First-principles data

| Formula | Case | Method | Remark | Activation barrier from the adsorbed reactant [eV] |
|---|---|---|---|---|
| the reaction MoO2F2* → MoOF2* + O* on Mo(110) precovered with 10.7 O per nm² | 1.12 nm² cell | RPBE//rev-vdW-DF2 | the layer rearranges into a higher form than its reference, and a lower one may exist; the layer has a lower arrangement that the search missed; the barrier may be far too high, as the path may not begin at the reactant's lowest pose | 1.16 |